First-principles data

| Compound | Symmetry | Theory | Remark | Enthalpy of formation [eV atom⁻¹] |
|---|---|---|---|---|
| Rb2ScSbSe4 | P2/m, no. 10 | DFT (PBEsol) | - | -1.14 |
| NiPt3Te4 | Fmmm, no. 69 | hybrid DFT (HSE06) | doubtful: it includes the strain energy of another functional's geometry | -0.42 |
| IrCu4Ag | P3m1 | TPSS | doubtful: it includes the strain energy of another functional's geometry | 0.14 |
| Nb2AuAl | I4/mmm, no. 139 | vdW-DF3-opt1 | - | -0.33 |
| Ta2In2C | R-3m, no. 166 | PET-OMAD-S (machine-learned potential) | - | -0.38 |
| PbZn7O8 | P3m1, no. 156 | r²SCAN+rVV10 | doubtful: it includes the strain energy of another functional's geometry | -1.58 |
| YPd2 | Fd-3m | DFT (r2SCAN) | doubtful: two programs disagree under PBEsol | -0.83 |
| TaMoTe4 | Amm2, no. 38 | rev-vdW-DF2 | - | -0.27 |
| Cs2HgSe2 | C2/m, no. 12 | DFT (PBEsol) | - | -0.85 |
| ordered Ba0.5Ca2.5IrO6 | P1, no. 1 | DFT (r2SCAN) | - | -2.32 |
| Zn5Sc3 | Cmmm, no. 65 | DFT (PBEsol) | - | -0.32 |
| CrNi2Ga | P4/mmm, no. 123 | DFT-LDA | - | -0.08 |